Calculated properties

Formula	Theory	Distance to the nearest H atom (at the easiest hop's saddle) [Å]	Height above the clean surface's outermost atom (at the easiest hop's saddle) [Å]	Bader charge (at the easiest hop's saddle) [e]	Magnitude of its Hirshfeld spin moment (at the easiest hop's saddle) [μB]
isolated Ag adatom on H-terminated 4H-SiC(0001) (one H per topmost Si)	r2SCAN+rVV10	2.15	1.54	0.00	0.77